Simulation summary

InN (P63mc) with C on 2.78% of the In sites (8.9×10²⁰ cm⁻³), periodic array of neutral dopants, at the undoped r2SCAN lattice, second-lowest competing form, site symmetry 3m by r2SCAN (remark: not checked against measurements) -> energy relative to the preferred form with site symmetry m 0.98 eV, mean C nearest-neighbour bond length 1.588 Å, smallest first-neighbour distance around carbon 1.581 Å, largest distance from C to a nearest neighbor 1.590 Å, distance of C from the ideal lattice position 0.02 Å